Simulation summary

| compound | symmetry | case | functional | result |
|---|---|---|---|---|
| strontiofluorite (strontium fluoride) | - | +2.4% biaxial strain parallel to (110) | PBEsol | calculated band gap 6.7 eV |
| ScGaSi2O7 | C2, monoclinic | - | PBEsol | electron effective mass 0.63 m_e |